DFT results

| formula | system | functional | remark | binding energy offset of the tantalum 4f7/2 photoemission peak from the substrate's own peak [eV] | initial-state contribution to the Ta 4f7/2 core-level shift relative to the substrate peak [eV] | ΔBE_final(Ta 4f7/2) vs. substrate peak [eV] |
|---|---|---|---|---|---|---|
| clean c-TaN(100) with a distorted structure | surface Ta atom (bonded to 5 N, and to Cl of the adsorbate; 0.5 Å below the adsorbate-free surface's top heavy atom) beside adsorbed atomic Cl, coverage 0.65 per nm² | r²SCAN ΔSCF on r²SCAN+rVV10 geometries | its lab check passed, but had no case like this; the thin slab distorts; the surface is metastable, as it has a lower form; the slab is probably too thin, so it may be 0.4 eV off | 0.04 | -0.07 | 0.11 |